We ran r²SCAN on the scandium manganese gallium germanide ScMn6GaGe5 [P-6m2] and found that its energy of formation is -0.28 eV/atom.
When intermetallic K5Hg2 [C2/c] (NSP calculation) is calculated with PBE, the energy of formation is -0.16 eV/atom.
When MnSnO4 [P2/c] is calculated with r²SCAN+rVV10, the energy of formation is -1.97 eV/atom.
We ran r²SCAN on the niobium oxide Nb5O12 [I-4] and found that its energy of formation is -2.86 eV/atom.
When MnRh2TeSe3 [R-3m] is calculated with r²SCAN+rVV10, the energy of formation is -0.56 eV/atom.
We ran r²SCAN+rVV10 on the thallium silver gold chloride Tl2AgAuCl4 [P42/mcm] and found that its energy of formation is -0.85 eV/atom.
When the lithium yttrium cadmium telluride LiYCdTe3 [R3m] is calculated with r²SCAN+rVV10, the energy of formation is -1.15 eV/atom.
When the barium beryllium tungsten oxide Ba2BeWO6 [R3m] is calculated with PBE0, the energy of formation is -2.69 eV/atom.
When NaEu3N [P63/mmc] is calculated with r²SCAN, the energy of formation is -0.48 eV/atom.
When the titanium vanadium oxide TiVO4 [Cm] is calculated with r²SCAN+U, the energy of formation is -2.85 eV/atom.
We ran r²SCAN+U on BaFeF4 [Cmc21] and found that its energy of formation is -3.38 eV/atom.
We ran PBE on intermetallic Ta2RuOs [I4/mmm] and found that its energy of formation is -0.29 eV/atom.